Within r²SCAN+rVV10, orthorhombic SrSnSe3 [Pnma] is found to have a shear elastic modulus of 27.1 GPa, a modulus of elasticity of 69.4 GPa, a ν of 0.28, a mass density of 5.70 g/cm^3, a bulk modulus −V(∂P/∂V) of 52.2 GPa and an A_U of 0.38. Within r²SCAN, hexagonal Ti6RhAs2 [P-62m] is found to have a shear elastic modulus of 78.4 GPa, a modulus of elasticity of 200 GPa, a ν of 0.28, a mass density of 6.21 g/cm^3, a bulk modulus −V(∂P/∂V) of 149 GPa and an A_U of 0.13. Within r²SCAN, cubic K4NaNp3O12 [Im-3m] is found to have a shear elastic modulus of 42.6 GPa, a modulus of elasticity of 109 GPa, a ν of 0.28, a mass density of 5.74 g/cm^3, a bulk modulus −V(∂P/∂V) of 82.0 GPa and an A_U of 0.75. orthorhombic MnSbSe3 [Pnma] was studied in r²SCAN+rVV10, where its shear elastic modulus equals 17.4 GPa, its modulus of elasticity equals 45.5 GPa, its ν equals 0.31, its mass density equals 5.76 g/cm^3, its bulk modulus −V(∂P/∂V) equals 38.8 GPa and its A_U equals 0.56. Within r²SCAN, Ca6GaSn2 [P-62m] is found to have a shear elastic modulus of 25.6 GPa, a modulus of elasticity of 61.7 GPa, a ν of 0.21, a mass density of 3.22 g/cm^3, a bulk modulus −V(∂P/∂V) of 35.1 GPa and an A_U of 0.08. Within r²SCAN, La2AuIn3 [Pmm2] is found to have a shear elastic modulus of 35.7 GPa, a modulus of elasticity of 90.0 GPa, a ν of 0.26, a mass density of 8.30 g/cm^3, a bulk modulus −V(∂P/∂V) of 57.9 GPa and an A_U of 0.64. rhombohedral CaGdO2 [R-3m] was studied in r²SCAN, where its shear elastic modulus equals 81.8 GPa, its modulus of elasticity equals 204 GPa, its ν equals 0.25, its mass density equals 6.75 g/cm^3, its bulk modulus −V(∂P/∂V) equals 135 GPa and its A_U equals 0.33. Zr3B4 [Immm] was studied in r²SCAN, where its shear elastic modulus equals 169 GPa, its modulus of elasticity equals 395 GPa, its ν equals 0.17, its mass density equals 6.20 g/cm^3, its bulk modulus −V(∂P/∂V) equals 196 GPa and its A_U equals 0.11. Sr2CuGe [P21/m] was studied in r²SCAN, where its shear elastic modulus equals 19.2 GPa, its modulus of elasticity equals 47.3 GPa, its ν equals 0.24, its mass density equals 4.43 g/cm^3, its bulk modulus −V(∂P/∂V) equals 26.7 GPa and its A_U equals 1.4. tetragonal Ta2Ni2Pt [P4/mbm] was studied in r²SCAN, where its shear elastic modulus equals 118 GPa, its modulus of elasticity equals 307 GPa, its ν equals 0.30, its mass density equals 15.7 g/cm^3, its bulk modulus −V(∂P/∂V) equals 258 GPa and its A_U equals 0.15. Within r²SCAN+rVV10, monoclinic Sc5SnTe5 [C2/m] is found to have a shear elastic modulus of 37.3 GPa, a modulus of elasticity of 91.8 GPa, a ν of 0.23, a mass density of 5.46 g/cm^3, a bulk modulus −V(∂P/∂V) of 56.9 GPa and an A_U of 0.73. Y2VIr3 [R-3m] was studied in r²SCAN, where its shear elastic modulus equals 75.2 GPa, its modulus of elasticity equals 199 GPa, its ν equals 0.32, its mass density equals 12.6 g/cm^3, its bulk modulus −V(∂P/∂V) equals 186 GPa and its A_U equals 0.84. Within r²SCAN, hexagonal BaAgAu [P-6m2] is found to have a shear elastic modulus of 17.8 GPa, a modulus of elasticity of 47.0 GPa, a ν of 0.32, a mass density of 8.46 g/cm^3, a bulk modulus −V(∂P/∂V) of 41.0 GPa and an A_U of 0.39. rhombohedral Sr2Au6Ga3 [R-3c] was studied in r²SCAN, where its shear elastic modulus equals 26.9 GPa, its modulus of elasticity equals 73.2 GPa, its ν equals 0.36, its mass density equals 11.4 g/cm^3, its bulk modulus −V(∂P/∂V) equals 89.5 GPa and its A_U equals 0.46. Within r²SCAN, tetragonal LaHf2Ir2 [I4/mmm] is found to have a shear elastic modulus of 32.0 GPa, a modulus of elasticity of 89.2 GPa, a ν of 0.39, a mass density of 13 g/cm^3, a bulk modulus −V(∂P/∂V) of 138 GPa and an A_U of 0.49. Within r²SCAN, monoclinic Pt2AuGa4 [C2/m] is found to have a shear elastic modulus of 23.8 GPa, a modulus of elasticity of 67.2 GPa, a ν of 0.41, a mass density of 11.6 g/cm^3, a bulk modulus −V(∂P/∂V) of 121 GPa and an A_U of 10. monoclinic NbPd8Al2 [C2/m] was studied in r²SCAN, where its shear elastic modulus equals 57.8 GPa, its modulus of elasticity equals 157 GPa, its ν equals 0.36, its mass density equals 10.2 g/cm^3, its bulk modulus −V(∂P/∂V) equals 181 GPa and its A_U equals 1.7. Sm3TaO7 [C2221] was studied in r²SCAN, where its shear elastic modulus equals 82.1 GPa, its modulus of elasticity equals 207 GPa, its ν equals 0.26, its mass density equals 7.95 g/cm^3, its bulk modulus −V(∂P/∂V) equals 139 GPa and its A_U equals 0.37. orthorhombic Cs2VO(P2O7) [Pnma] was studied in r²SCAN+U, where its shear elastic modulus equals 12.2 GPa, its modulus of elasticity equals 32.5 GPa, its ν equals 0.33, its mass density equals 3.62 g/cm^3, its bulk modulus −V(∂P/∂V) equals 29.5 GPa and its A_U equals 2.5. Within r²SCAN, Y3IrPd2 [Cmmm] is found to have a shear elastic modulus of 37.5 GPa, a modulus of elasticity of 101 GPa, a ν of 0.34, a mass density of 8.90 g/cm^3, a bulk modulus −V(∂P/∂V) of 108 GPa and an A_U of 0.00. Within r²SCAN, Ta6VRu5 [Cmmm] is found to have a shear elastic modulus of 84.2 GPa, a modulus of elasticity of 228 GPa, a ν of 0.35, a mass density of 14.6 g/cm^3, a bulk modulus −V(∂P/∂V) of 260 GPa and an A_U of 0.26. tetragonal Mn2Au3 [I4/mmm] was studied in r²SCAN, where its shear elastic modulus equals 34.9 GPa, its modulus of elasticity equals 95.9 GPa, its ν equals 0.37, its mass density equals 14 g/cm^3, its bulk modulus −V(∂P/∂V) equals 126 GPa and its A_U equals 8.6. Within r²SCAN, BaPd5 [P6/mmm] is found to have a shear elastic modulus of 41.6 GPa, a modulus of elasticity of 111 GPa, a ν of 0.33, a mass density of 9.58 g/cm^3, a bulk modulus −V(∂P/∂V) of 110 GPa and an A_U of 0.32. In the lab, BaPd5 (P6/mmm) shows a density of 9.66 g/cm³ (CaCu5 type, X-ray density, X-ray powder diffraction). monoclinic Fe2OF2 [C2/c] was studied in r²SCAN+U, where its shear elastic modulus equals 26.1 GPa, its modulus of elasticity equals 72.7 GPa, its ν equals 0.39, its mass density equals 4.69 g/cm^3, its bulk modulus −V(∂P/∂V) equals 107 GPa and its A_U equals 0.62.